Calculated properties

Compound, Symmetry, Functional, Electron effective mass m* [m0]
Mg2Pb3S4Se, R-3m, DFT-r2SCAN, 0.34